DFT results

## α-cristobalite SiO2(101) with 4.9 single silanols per nm², band of the bend of CH bonded to two C and Hf (the 2nd highest in wavenumber of 6 such; 2 modes per cell) at the reacting site after the step O-H* + HfCp2Cl2 → O-Hf(C5H5)2Cl* + HCl, 1.6 nm² cell
PBEsol results
remark: not checked against measurements; the product may have lower forms
surface-normal component of the infrared intensity per cell: 0.2 km/mol